r2SCAN+rVV10 gives the exposed (110) plane of monoclinic ZrO2 (P21/c) (with water at a chemical potential of -1.0 eV from a free molecule's energy at 0 K, lowest termination found) (remark: not checked against measurements) a water coverage of 7.8 H2O per nm².